A Ru atom (in O2Ru; bonded to 2 O, and to 2 Si of the surface) of reacted RuO4 (split into O2Ru (on Si) and 2 × O (on Si)) on Si(100)-(2×1), with one F on each dimer atom (coverage 0.85 per nm²) was studied in r²SCAN on r²SCAN+rVV10 geometries (remark: other products may be lower; less sure, as electrons probably drifted into a level that the hole pulls down), where its Bader charge of Ru (with the core hole, counting its charge) equals 0.18 e and its adsorbate's gain of Bader electrons with the core hole (which overstates the charge transfer) equals 0.97.